SiH2Cl adsorbed on silicon-terminated TaSi2(10-12) after deposition of 11.8 at./nm² of silicon, surface cell area 1.53 nm²
functional: rev-vdW-DF2
net Bader charge on the adsorbate: 0.02 e
work function change on adsorption: -0.17 eV
highest harmonic wavenumber of the adsorbate: 2168 cm-1

fluorinated α-Al2O3(0001) with 10.2×10¹⁴ F/cm², reaction Al(acnac)2* + F* → Al vacancy + AlF(acnac)2(g) (acnac = 4-iminopent-2-en-2-olate) at a top Al atom (originally bonded to 3 F and 3 O), reconstructed surface, 1.37 nm² cell
functional: RPBE//r2SCAN+rVV10
remark: not checked against measurements; the surface has many rebuilt forms, and lower ones may exist
desorption energy of the etch product: 2.86 eV

a-GaZnO (Ga:Zn = 1:2), O atom (bonded to 1 Ga and 2 Zn; to 2 Ga and 2 Zn without the defect; 2.23 Å from the defect) at an O vacancy (charge 0; the missing O was bonded to 1 Ga and 3 Zn; nearest metals Ga at 1.4 Å, Zn at 2.0 Å, Zn at 2.4 Å, Zn at 2.5 Å and Ga at 3.4 Å)
functional: HSE06 on r2SCAN geometries
remark: such values missed their lab check; a learned potential made the glass; includes a lasting rearrangement of the glass
quadrupole coupling C_Q of ¹⁷O: 5.54 MHz

wurtzite zinc monoxide, (Al_Zn + Cu_Zn) complex, charge +1, spin 1/2, about Cs symmetry, nucleus: Zn with 4 O at 1.97 to 1.99 Å, 3.18 Å from the atom with the most spin, mean of 2 alike
functional: PBEsol on HSE06 geometries
quadrupole coupling eQVzz/h of ⁶⁷Zn: -3.37 MHz
net spin on the atom (in its Voronoi cell): 0.003 electrons

second intermediate in the aqueous cleavage of the In-O bond of In(OH)2(H2O)-OIn(OH)2(H2O) (a cluster model of In2O3) by acetic acid, 3 further explicit waters, etchant at 1 mol/L, a path on which the metal first binds the new group; at this point: with the bond whole and a new group other than water on the metal
functional: ωB97M-V/SMD//B3LYP-D4
In-O Wiberg bond order (bond to the leaving group): 0.40
intrinsic atomic orbital charge on the central In: 1.56 e
intrinsic atomic orbital charge on the leaving O: -0.90 e

second intermediate in the aqueous cleavage of the Ge-Ge bond of GeH2(OH)-GeH3 (a cluster model of germanium) by F⁻ with NH4⁺, 3 further explicit waters, etchant at 1 mol/L, its parts already together, associative path; at this point: with the bond broken and a new group on the center
functional: B3LYP-D4/C-PCM
Ge-Ge distance (bond to the leaving group): 4.326 Å
Ge-F distance (new bond): 1.811 Å
angle between the new bond and the bond to the leaving group: 84 degrees

monoclinic As2Se3 in P21/c, Sc on As's site, on the 4e site with 3 Se neighbours at a mean 2.42 Å
functional: HSE06
remark: a charge may not be stable; a further charge may be stable
highest stable charge: 2 e
lowest stable charge: -1 e

amorphous In-Ga-Zn-O (In:Ga:Zn = 1:2:1), O atom (bonded to 1 In, 1 Ga and 1 Zn; 3.54 Å from the defect) at interstitial H (charge -1; as H on metal; nearest metals Ga at 1.6 Å, Zn at 2.2 Å, Zn at 2.6 Å, Ga at 3.1 Å and Ga at 3.2 Å)
functional: r²SCAN
remark: not checked against measurements; a learned potential made the glass; usually not the lowest form at this charge; includes a lasting rearrangement of the glass; without the cell's charged background, about 0.2 eV higher per unit of positive charge; with the core hole its sign may differ
initial-state O 1s binding-energy shift (relative to its element's mean in the defect-free film): -0.04 eV
initial-state O 1s binding-energy shift (relative to the same atom without the defect): 0.11 eV

AlN(10-10), with one OH on each top Al and one H on each top N, recoil ejection of Al(OH) from the surface, kick along the outward normal to the group Al(OH) as a whole, which has 3 Al-N bonds to the surface and whose Al lies 2.16 Å below the highest atom, 0.93 nm² cell at 0 K, one trajectory after a recoil of 15.55 eV
functional: r2SCAN molecular dynamics
gain in potential energy (at 79.76 fs): 12.28 eV
gain in potential energy (at 104.53 fs): 11.02 eV

reaction Ru(CH2CHCHCH2)(PhEt)* → Ru(CH2CHCHCH)(PhEt)* + H* on Ru(0001) precovered with 0.6 PhEt per nm², 1.59 nm² cell, PhEt: ethylbenzene
functional: harmonic transition-state theory on rev-vdW-DF2
remark: this method missed its lab check on clean surfaces' barriers; a bond is so stretched that an adsorbate may be little more than its pieces; may be too fast, as any rise to the separated fragments isn't counted
log10 of the forward rate constant in s⁻¹ (200 °C): 11.3
log10 of the forward rate constant in s⁻¹ (300 °C): 11.5
log10 of the forward rate constant in s⁻¹ (400 °C): 11.6

beta-gallium sesquioxide, (Li_Ga + Zr_Ga) complex, charge +1, spin 1, on the Ga site with 4 O at a mean 1.84 Å and the Ga site with 6 O at a mean 2.00 Å, about C1 symmetry, nucleus: Zr with 6 O at 2.03 to 2.17 Å, part of the defect, 4.85 Å from the atom with the most spin
functional: HSE06
net spin on the atom (in its Voronoi cell): 0.000 electrons

gas-phase reaction Mo(CO)5(PF3) → Mo(CO)5 + PF3
functional: a collision-limit estimate on ωB97M(2)//PBE0-D3(BJ)
remark: not checked against measurements
log10 of an upper bound on the high-pressure rate constant in s⁻¹ (200 °C): 0.3
log10 of an upper bound on the high-pressure rate constant in s⁻¹ (300 °C): 3.6
log10 of an upper bound on the high-pressure rate constant in s⁻¹ (400 °C): 5.8

cubic Si (elemental silicon) in Fd-3m, interstitial Ar at the perfect 60° dislocation, Burgers vector 1/2⟨110⟩, line along ⟨110⟩, glide plane (111), core structure: glide set, with a 5/7 ring and its core atoms paired along the line, one defect per 15.4 Å of line
functional: r²SCAN
remark: this method missed its lab check; the clean dislocation would itself be charged
binding energy to the dislocation (positive if they attract, charge 0): 4.91 eV

Ga vacancy in the interface region of an Al2O3 overlayer on Ga-terminated GaAs(001), interface 1 (Al2O3 on the upper cation-terminated (001) face of GaAs), 3.2 Å into GaAs, bonded to 4 As
functional: HSE06
remark: one site in one model; the defect moves or rebonds away from this site
net spin moment (charge state +2): 1 μB
shortest distance across the vacancy, As-As (charge state +2): 2.55 Å
largest Hirshfeld spin of one atom, on As (charge state +2): 0.21 μB

near-interface O vacancy in a-SiO2/β-Ga2O3(-201), 1.5 Å into the amorphous SiO2 from interface 1, total charge +1, reaction: among the atoms of Si-H-Si, a step that breaks Ga-O, O-Si and Si-H and forms Ga-O, Ga-O and O-H
functional: HSE06
remark: one path at one site in one model; a more direct path may be much lower; may include a change elsewhere in the stack; not checked against measurements
forward barrier: 3.05 eV
reverse barrier: 1.62 eV

ZrN in Fm-3m, Fe migration by the interstitial mechanism
functional: r²SCAN
remark: not checked against measurements
migration barrier (in all three dimensions): 0.11 eV
solution energy at the highest saddle (against bulk Fe): 7.04 eV